ordered Ga₀.₇₅Al₀.₂₅P [I-42m], Mg(Ga) center
functional: a hydrogen-like model (on r2SCAN's band mass)
remark: a hydrogen-like estimate
acceptor level position above Ev: 0.07 eV
depth of the defect's deepest level from the nearer band edge: 0.07 eV